Calculated properties

Crystal  Case  Method  Remark  Core-level C 1s binding-energy shift (relative to C bonded to 3 H and C in gaseous Ti(OEt)4) [eV]  Initial-state part of the C 1s shift (relative to C bonded to 3 H and C in gaseous Ti(OEt)4) [eV]  Final-state (screening) part of the C 1s shift (relative to C bonded to 3 H and C in gaseous Ti(OEt)4) [eV]
OH-terminated α-cristobalite SiO₂(101) bearing 4.9 single Si–OH groups per square nanometer  C atom (bonded to 3 H and C; one of 4 alike) of intact adsorbed Ti(OEt)4, adsorption density 0.61 nm⁻²  r2SCAN ΔSCF on r2SCAN+rVV10 geometries  not checked against measurements  -0.42  0.17  -0.59